BuSH adsorbed on Co(0001), with a full layer of H in fcc hollows, coverage 1.19 per nm², intact by r2SCAN+rVV10 => net Bader charge of the adsorbate -0.01 e, ΔΦ 0.04 eV, adsorbate spin magnetic moment from Hirshfeld partitioning (absolute value) 0.00 μ_B
reaction MoH(Cp)* → Mo(Cp)* + H* on Mo(111) by optB88-vdW//rev-vdW-DF2 (remark: this method puts whole depositions too far uphill) => reaction energy with each species adsorbed separately -0.16 eV
InGaZnO4 (space group P2/m), N on O's site next to a vacancy of Zn, Ga and Zn ordered in rows, charge -2, spin 1/2, on the O site with 2 Ga and 2 Zn at a mean 2.03 Å, about Cs symmetry, nucleus: O with 2 Ga at 1.82 Å and 1 Zn at 2.15 Å, 3.09 Å from the atom with the most spin by HSE => principal component of A(¹⁷O) with the smallest absolute value -1.77 MHz, intermediate-magnitude principal value of the ¹⁷O hyperfine tensor -1.82 MHz, ¹⁷O principal hyperfine coupling constant (largest in magnitude) -6.26 MHz, core contribution to the ¹⁷O Fermi contact term 0.94 MHz
Ir(111), with a quarter layer of O in fcc hollows (2×2), surface Ir atom (bonded to O and 9 Ir, and to Sn of the adsorbate; 1.2 Å below the adsorbate-free surface's top heavy atom) beside intact adsorbed Sn(NMe2)4, coverage 0.98 per nm² by r2SCAN on r2SCAN+rVV10 geometries (remark: partly dissociated, with a bond stretched by over 18%) => ground-state QTAIM charge of Ir 0.01 e, Ir Bader charge (core-hole state, incl. hole charge) -0.14 e
sinoite (Si$_2$N$_2$O), v$_{N}$–H$_{i}$ complex, charge -1, spin 1/2, about C1 symmetry, nucleus: N with 3 Si at 1.71 to 1.81 Å, 1.81 Å from the atom with the most spin by HSE (remark: this charge is never the stable one) => PAW-sphere p spin population of the atom 0.027 electrons
interstitial oxygen in amorphous indium gallium zinc oxide (In:Ga:Zn = 2:3:1), at a site where it rests at charge 0 as a peroxide ion, with O bonded to Ga at 2.11 Å, In at 2.20 Å, In at 2.54 Å, and O bonded to Ga at 2.16 Å, In at 2.17 Å, In at 2.48 Å, Fermi level at the conduction band minimum, against ½O2 by r²SCAN (remark: a learned potential made the glass; not checked against measurements, and a related check on crystals missed; one site in one model) => defect formation energy, q = 0 0.70 eV
Te_Se defect in a free-standing 2H-WSe$_2$ monolayer by HSE (remark: such sites, shapes and spins missed their lab check) => net magnetic moment from spin at q = 0 0.0 μ_B, nearest-neighbour Te–W distance in charge state 0 2.70 angstrom, Bader charge of Te for the defect in charge state 0 -0.25 e
gaseous AlMeBr2, name: dibromo(methyl)aluminium by PBE0-D3(BJ)//ωB97X-D3(BJ) (remark: not checked against measurements) => adiabatic EA 1.06 eV, vertical detachment energy (VDE) of the anion 2.13 eV
Si-H bond cleavage in Si(GeH$_3$)(OH)$_2$-H (a cluster model of SiGe) by F⁻ in aqueous solution, 1 M etchant, 3 more waters treated explicitly, associative channel by DLPNO-CCSD(T)/CBS//B3LYP-D4 plus ωB97M-V/SMD solvation (remark: this method missed its lab check) => activation free energy at 25 °C (largest rise from the reactants or any earlier minimum) 80.1 kJ mol⁻¹, per-bond log10 TST rate (rate in s⁻¹) for 1 M etchant at T = 25 °C -1.2
gas-phase dissociative electron attachment e⁻ + ZrCpF → ZrF + Cp⁻ by ωB97M-V//ωB97X-D3(BJ) (remark: not checked against measurements; a ground state's spin is unsure) => thermodynamic threshold energy at 0 K 2.77 eV
bis(N,N'-diisopropylacetamidinato)manganese adsorbed on hydroxylated α-Al2O3(0001), with 15.3 bridging OH per nm², coverage 0.73 per nm², intact by r2SCAN+rVV10 => shortest non-bonded adsorbate H to surface H distance 1.90 angstrom, largest change in d(Mn–N) from the free to the adsorbed molecule 0.033 angstrom
amorphous SiO$_2$ with 4.1 OH/nm², reaction O-H* + HfCp2Me2 → O-Hf(C5H5)2Me* + CH4 (HfCp2Me2 = bis(cyclopentadienyl)dimethylhafnium) at a full inhibitor layer of bis(dimethylamino)dimethylsilane (bound by SiMe2(NMe2)2 + H* → SiC4H12N* + C2H7N; 2.1 per nm²), cell footprint 1.45 nm² by optB88-vdW//r2SCAN+rVV10 (remark: not checked against measurements; one patch of a glass that a learned potential made; the slab has a lower form) => transition-state level, with the zero of energy at the separated reactants 0.48 eV, activation energy E$_a$ referenced to the adsorbed state 1.62 eV, ΔE$_{TS}$, inhibited minus uninhibited surface, each at its best site 1.53 eV, reaction energy to the adsorbed products, relative to the separated reactants -1.23 eV, energy of the separated products relative to the separated reactants -1.79 eV
the gas-phase reaction RuF4 → RuF3 + F by a collision-limit estimate on PBE0-D3(BJ) (remark: not checked against measurements) => log10 of an upper bound on the high-pressure rate constant in s⁻¹ at 200 °C -20.3, log10 of an upper bound on the high-pressure rate constant in s⁻¹ at 300 °C -13.7, log10 of an upper bound on the high-pressure rate constant in s⁻¹ at 400 °C -9.1
amorphous In-Ga-Zn oxide (In:Ga:Zn = 1:3:6), O atom (neighbours Ga at 1.88 Å (which has 5 O), Zn at 2.00 Å (4 O), In at 2.11 Å (5 O); 2.81 Å from the defect) at interstitial H (charge -1; as H on metal; nearest metals Zn at 1.7 Å, In at 1.9 Å, Zn at 2.8 Å, Zn at 2.9 Å and Zn at 3.2 Å) by LAK on r2SCAN geometries (remark: such values missed their lab check; a learned potential made the glass; usually not the lowest form at this charge; the sign means little, as η is near 1) => nuclear quadrupole coupling constant C_Q of ¹⁷O 3.74 MHz, electric field gradient asymmetry parameter 1
β-Si3N4(0001) with 6.0 NH2 and 6.0 NH per nm², reaction N-H* + SiMe(NMe2)3 → N-SiMe(NMe2)2* + HNMe2 (first ligand exchange), 1.50 nm² cell by r2SCAN+rVV10 => Si-N internuclear distance across the new bond in the optimized product structure 1.72 angstrom
amorphous In-Ga-Zn oxide (In:Ga:Zn = 4:2:3), In atom (with a share of the trapped electrons; neighbours O at 2.13, 2.13 and 2.26 Å; nearest metal In at 2.81 Å; 1.49 Å from the defect) at an O vacancy (charge 0; the missing O was bonded to 3 In; nearest metals In at 1.5 Å, In at 2.1 Å, In at 2.5 Å, Zn at 2.8 Å and Zn at 3.3 Å) by HSE06 on r2SCAN geometries (remark: such values missed their lab check, which had only other elements; a learned potential made the glass) => nuclear quadrupole interaction constant C_Q(¹¹⁵In) 286 MHz, electric field gradient asymmetry parameter 0.42
BF$_3$ on an isolated h-BN monolayer (no support), molecularly adsorbed at 0.74 per nm² by r2SCAN+rVV10 => net Bader charge of the adsorbate -0.04 e, shift in the local vacuum level above the surface upon adsorption 0.07 eV
the gas-phase dissociative ionization e⁻ + Co(MeCp)H → Co(MeCp)⁺ + H + 2 e⁻ by r2SCAN-D4//ωB97X-D3(BJ) (remark: not checked against measurements) => thermodynamic threshold energy at 0 K 9.58 eV
hydrolysis of the Ge-H bond of Ge(GeH$_3$)$_2$(SiH$_3$)-H (SiGe cluster model) in water, microsolvated by 3 additional waters, in pure water, direct adduct-free channel by PBE0-D3(BJ)/SMD//B3LYP-D4 (remark: this method missed its lab check; ωB97M-V's barriers for Ge and SiGe are far above those from measured etch rates) => activation free energy at 25 °C (largest rise from the reactants or any earlier minimum) 187.0 kJ mol⁻¹, base-10 logarithm of the per-bond Eyring rate (s⁻¹) in neat water at 25 °C -20.0
Si(111) with every top Si atom bearing a single F, etch step (*Si)SiF3 → *SiF + SiF2(g) (SiF2 leaving; once the site has reacted with 2 F2), simulation cell with a 1.15 nm² cross-section parallel to the surface by rev-vdW-DF2//r2SCAN+rVV10 (remark: not checked against measurements; an adsorbed atom starts beneath the surface) => reaction energy with the products still adsorbed 1.19 eV
gaseous Rh(MeCp), name: (methylcyclopentadienyl)rhodium by PBE0-D3(BJ)//ωB97X-D3(BJ) (remark: not checked against measurements) => vertical ionization energy 6.46 eV, adiabatic IE 6.26 eV, vertical electron affinity 0.59 eV, adiabatic EA 0.62 eV, vertical detachment energy (VDE) of the anion 0.66 eV
fluorine substituting for oxygen in amorphous indium gallium oxide with In:Ga = 1:5, E$_F$ = E$_C$, relative to ½F$_2$ and ½O$_2$, O site with Ga neighbors at 1.89, 1.93, 2.06 and 2.28 Å in the pristine host by DD-PBE0 (remark: a learned potential made the glass; not checked against measurements; one site in one model; includes a lasting rearrangement of the glass) => defect formation energy, q = +1 -0.50 eV, defect formation energy, q = -1 0.28 eV
unsupported 5-cation-layer Hf$_{0.5}$Zr$_{0.5}$O$_2$ (111) slab cleaved from the monoclinic P21/c phase, cations ordered in alternating Hf and Zr planes, 3 HCl per surface, in-plane cell area 49 Å² by r2SCAN+rVV10 (remark: not checked against measurements; sensitive to the arrangement of H) => mean bond length of Cl bound to 1 cation (at the face with the lower vacuum level) 2.52 Å, mean Bader charge of Cl bound to 1 cation (at the face with the lower vacuum level) -0.69 e, mean bond distance from Cl to its 2 nearest-neighbor cations at the surface where the vacuum level is lower 2.70 angstrom, average Bader charge Q$_B$ of chlorine with 2 neighbouring cations at the face where the vacuum level is lower -0.69 e, mean bond distance from O to its 3 nearest-neighbor cations at the surface where the vacuum level is lower 2.10 angstrom, average Bader charge Q$_B$ of oxygen with 3 neighbouring cations at the face where the vacuum level is lower -1.29 e
unsupported 6-cation-layer Hf$_{0.5}$Zr$_{0.5}$O$_2$ ($\bar{1}$11) slab cleaved from the monoclinic P21/c phase, Hf and Zr in alternate planes, bare, doped with 2 Gd for Hf and 1 O vacancy per 44 Å² cell, dopants in the second cation layer by r2SCAN+rVV10 (remark: not checked against measurements; includes a move of the O vacancy to the surface) => ΔE$_{sol}$ (host + bixbyite Gd$_2$O$_3$ → doped host + monoclinic HfO$_2$) 0.186 eV per Gd, change in the vacuum level difference across the slab relative to the undoped slab (surface closer to the dopants minus surface farther away) -0.33 eV
the gas-phase ion-pair formation e⁻ + As(SiH3)2 → As(SiH3)⁻ + SiH3⁺ + e⁻ by B2GP-PLYP-D3(BJ)//ωB97X-D3(BJ) (remark: not checked against measurements) => thermodynamic threshold energy at 0 K 9.17 eV
an isolated pair of neutral As and Rh atoms, lowest electronic state found, spin-unrestricted by scalar-relativistic r2SCAN => ⟨S²⟩ at 1.3 Å 0.00, ⟨S²⟩ at 1.4 Å 0.00, ⟨S²⟩ at 1.5 Å 0.00, ⟨S²⟩ at 1.6 Å 0.00, ⟨S²⟩ at 1.8 Å 0.00, ⟨S²⟩ at 2 Å 0.00
PF$_3$ bound to the (001) face of β-Mo$_2$N terminated by both molybdenum and nitrogen by detailed balance with unit sticking on RPBE//rev-vdW-DF2 (remark: the same calculation in rev-vdW-DF2 missed its lab check on binding energies; some starts fell apart, so it may be short-lived) => log10 k$_{des}$ (s⁻¹) at 200 °C 9.0, log10 k$_{des}$ (s⁻¹) at 300 °C 10.3, log10 k$_{des}$ (s⁻¹) at 400 °C 11.1
pair of neutral Ar and Cu atoms in vacuum, μ < 0 if Cu is δ−, lowest-energy electronic solution found by scalar-relativistic r2SCAN => dipole at 0.5 Å internuclear separation -3.39 D, dipole at 0.6 Å internuclear separation -4.23 D, dipole at 0.7 Å internuclear separation -0.16 D, dipole at 0.8 Å internuclear separation -0.81 D, dipole at 0.9 Å internuclear separation -0.85 D, dipole at 1 Å internuclear separation -1.03 D
monoclinic HfO$_2$, point defect v$_{Hf}$, M$_{tot}$ = 0 μ_B at q = 0, M$_{tot}$ = 1 μ_B at q = -1 by DD-r2SCAN + one-dimensional multiphonon theory with HSE06 coupling (remark: a lower electronic state was found; the carrier changes its orbital on the way; one vibration describes it poorly; the host also self-traps holes; other routes probably dominate; such values missed their lab check badly, and real capture can be far faster) => direct NMP hole capture cross section, 300 K, charge state -1 1.1e-14 cm²
monoclinic (P21/c) ZrO2 with Si on 6.25% of the cation sites, clamped to the polar phase's (111) plane at 0% biaxial strain, in its own lowest orientation, one quasi-random Zr30Si2O64 cell by r2SCAN+rVV10 (remark: the monoclinic phase is strongly distorted) => average Born effective charge of Si 3.91 e, average Born effective charge of Zr 5.35 e, average Born effective charge of O -2.63 e
ZrO$_2$:Mn (6.25 cat%) in the monoclinic P21/c phase with compensating V_O on 3.12% of sites, stress-free, Zr$_{30}$Mn$_2$O$_{62}$ SQS supercell, one configuration by HSE06 on r2SCAN+rVV10 geometries (remark: not checked against measurements) => highest occupied electronic level measured from that of the polar Pca2_1 structure, with energies lined up at the anions -0.07 eV, CBM relative to the polar Pca21 phase's CBM, anion-aligned 0.17 eV
AlSb (space group F$\bar{4}$3m), Zr_Al at the (111) intrinsic stacking fault, in the q = +1 charge state by PBEsol on rescaled r2SCAN geometries (VASP) (remark: not checked against measurements; uncertain by about 0.005 eV from the potential step across the fault) => dopant segregation energy at the site closest to the fault plane, taken from the side of the polar fault with the lower dopant energy, negative values meaning segregation is favored -0.099 eV